{"formula": "indium gallium aluminum phosphide InGa₅Al₂P₈", "sg": "Cm, No. 8", "xc": "DFT (PBEsol)", "D_calc [g/cm^3]": 3.819, "⟨dNN⟩ [Å]": 2.366, "length of lattice vector a [Å]": 26.45, "b [Å]": 3.876, "lattice parameter c [Å]": 6.711, "interaxial angle β in the conventional cell [degrees]": 104.7}
{"formula": "titanium lead tantalum oxide TiPb₂TaO₆", "sg": "Fm-3m, No. 225", "xc": "r2SCAN meta-GGA", "D_calc [g/cm^3]": 9.555, "⟨dNN⟩ [Å]": 2.167, "length of lattice vector a [Å]": 8.010, "average nearest-neighbor distance at the 6-coordinate Ti site [Å]": 2.001}
{"formula": "cadmium nickel oxide CdNi₂O₄", "sg": "I4₁/a, No. 88", "xc": "DFT (PBEsol)", "D_calc [g/cm^3]": 6.442, "⟨dNN⟩ [Å]": 1.912, "length of lattice vector a [Å]": 6.063, "lattice parameter c [Å]": 8.241, "minimum distance from Ni to any other atom [Å]": 1.874}
{"formula": "PbSi₄C₅", "sg": "I-4, No. 82", "xc": "DFT (PBEsol)", "D_calc [g/cm^3]": 5.449, "⟨dNN⟩ [Å]": 1.924, "length of lattice vector a [Å]": 7.139, "lattice parameter c [Å]": 4.540, "average nearest-neighbor distance at the 4-coordinate Pb site [Å]": 2.220}
{"formula": "TiNiAl intermetallic", "sg": "P3m1, No. 156", "xc": "DFT (PBE)", "D_calc [g/cm^3]": 5.152, "⟨dNN⟩ [Å]": 2.566, "length of lattice vector a [Å]": 2.789, "lattice parameter c [Å]": 6.390, "average nearest-neighbor distance at the 12-coordinate Ni site [Å]": 2.684}
{"formula": "BaSrHfZrO₆", "sg": "F-43m, No. 216", "case": "(001) biaxial strain, ε = +2%", "xc": "r2SCAN meta-GGA", "D_calc [g/cm^3]": 6.621, "⟨dNN⟩ [Å]": 2.256, "shortest Sr nearest-neighbour distance [Å]": 2.956, "distance from Sr to its farthest first-shell neighbor [Å]": 2.999, "strain perpendicular to the (001) plane [%]": -0.915}
{"formula": "HfZr2MoN4", "sg": "C2/m", "xc": "r2SCAN meta-GGA", "D_calc [g/cm^3]": 9.278, "⟨dNN⟩ [Å]": 2.210, "length of lattice vector a [Å]": 10.43, "b [Å]": 3.175, "lattice parameter c [Å]": 5.663, "interaxial angle β in the conventional cell [degrees]": 101.7}
{"formula": "Hg2Bi", "sg": "P6/mmm", "xc": "DFT (PBE)", "D_calc [g/cm^3]": 12.05, "⟨dNN⟩ [Å]": 3.187, "length of lattice vector a [Å]": 5.515, "lattice parameter c [Å]": 3.192, "average nearest-neighbor distance at the 11-coordinate Hg site [Å]": 3.391}
{"formula": "copper tantalum oxide CuTaO₃", "sg": "R-3c, No. 167", "xc": "DFT (PBEsol)", "D_calc [g/cm^3]": 8.898, "⟨dNN⟩ [Å]": 1.976, "length of lattice vector a [Å]": 5.163, "lattice parameter c [Å]": 14.19, "average nearest-neighbor distance at the 6-coordinate Cu site [Å]": 2.416}
{"formula": "AlCoNi intermetallic", "sg": "I4mm, No. 107", "xc": "DFT (PBEsol)", "D_calc [g/cm^3]": 7.184, "⟨dNN⟩ [Å]": 2.433, "length of lattice vector a [Å]": 2.760, "average nearest-neighbor distance at the 12-coordinate Al site [Å]": 2.543}
{"formula": "lead tin arsenide PbSnAs₂", "sg": "R3m, No. 160", "xc": "PBE+D3(BJ)", "D_calc [g/cm^3]": 5.880, "⟨dNN⟩ [Å]": 2.664, "length of lattice vector a [Å]": 4.167, "lattice parameter c [Å]": 26.81, "average nearest-neighbor distance at the 4-coordinate Sn site [Å]": 2.661}
{"formula": "magnesium mercury zinc sulfide MgHgZn₂S₄", "sg": "P3m1, No. 156", "case": "P3m1 configuration, 30% heteroatomic pairs", "xc": "r2SCAN meta-GGA", "D_calc [g/cm^3]": 4.598, "⟨dNN⟩ [Å]": 2.381, "length of lattice vector a [Å]": 3.939, "lattice parameter c [Å]": 26.01}